Simulation summary

Q: What does WC give for the (110) surface of HfTiTe4 [Imma] (5.5 Å film)?
A: The calculated E_g^dir is 0.541 eV.